Simulation summary

When tetragonal Ni1 Pd4 (#139) (uniaxial strain ∥ [110]: -1%) is calculated with HSE, the computed bandgap energy is 0.00 eV.
When Hg2SeTe (Pmmn) (on the lattice of Sn2SeTe) is calculated with r²SCAN, the computed bandgap energy is 0.00 eV.
We ran HSE on orthorhombic As2 Ca1 Sr1 Zn1 (#36) (biaxial ε∥ = +1.6%, (100) plane) and found that its computed bandgap energy is 1.32 eV.
We ran RS-DDH on tetragonal Ag1 Cl7 Cs2 (#139) and found that its computed bandgap energy is 2.19 eV.
When trigonal Bi1 Ga3 P2 (#156) (with the lattice vectors of Ga3P2Sb) is calculated with HSE, the computed bandgap energy is 0.00 eV.
When Hf4AgN2S (P-6m2) is calculated with GGA-PBEsol, the computed bandgap energy is 0.00 eV.
We ran HSE on tetragonal sodium tellurate (#139) (remark: doubtful: two programs disagree under PBEsol) and found that its computed bandgap energy is 3.11 eV.
When orthorhombic Be1 Se1 Te4 Zn4 (#44) is calculated with LDA+U+SOC, the computed bandgap energy is 1.13 eV.